First-principles data

1. amorphous Al2O3 with 7.2 OH per nm², reaction O-H* + MoO2Cl2 → O-MoO2Cl* + HCl at a full inhibitor layer of (diethylamino)trimethylsilane (bound by SiMe3(NEt2) + H* → SiC3H9* + C4H11N; 2.7 per nm²), less one molecule per cell,, 1.11 nm² cell, gas at 10 Pa: transition-state theory on r2SCAN+rVV10 (remark: not checked against measurements; one patch of a glass that a learned potential made; the slab has a lower form; with estimated vibrations) k_B T² d ln k/dT for the reaction from the adsorbed state at 400 °C 1.18 eV, log10 of the prefactor of the reaction from the adsorbed state in s⁻¹ at 400 °C 13.2, log10(k/s⁻¹) from the adsorbed state at 400 °C 4.4, lg(k_rev/s⁻¹), T = 400 °C 8.7, −k_B d ln k_des/d(1/T) of the gaseous product at 400 °C 0.37 eV, log10(ν_des / s⁻¹) of the gaseous product at 400 °C 15.6
2. SiClCH₃(ads) → SiCH₃(ads) + Cl(ads) on the Mo(110) surface: harmonic transition-state theory on rev-vdW-DF2 (remark: this method missed its lab check on barriers; the saddle is mainly another motion than the bond's breaking) log₁₀ of the forward rate constant k_f (s⁻¹) at 200 °C 12.6, log₁₀ of the forward rate constant k_f (s⁻¹) at 300 °C 12.6, log₁₀ of the forward rate constant k_f (s⁻¹) at 400 °C 12.6, log10 of the reverse rate constant in s⁻¹ at 300 °C, per site at unit coverages -2.1
3. 4H-SiC (space group P63mc), Pd on C's site, 4H polytype, hexagonal (h) C site, charge +2: DFT (PBEsol) (remark: from a small supercell, whose images affect the defect strongly) on-site force constant of Pd along the softest direction 16.8 eV/Å², on-site IFC of Pd (intermediate axis) 16.8 eV/Å², on-site IFC of Pd (stiffest axis) 17.5 eV/Å²
4. nickel disilicide (space group Fm-3m, #225), off-center O on the Si site: r2SCAN meta-GGA (remark: the real crystal may never be dilute in its defects) point-defect relaxation volume from a 192-site supercell calculation -1.4 Å3, nearest defect atom–Si distance 1.63 Å, O defect-atom offset from the site center, Δr 1.17 Å, net atomic charge of the O defect atom from Bader analysis -1.44 e